Calculated properties

CuAu-ordered In₀.₅Ga₀.₅Sb in P4̄m2, tetragonal, 1 + 1 superlattice by AM05 -> B0 44 GPa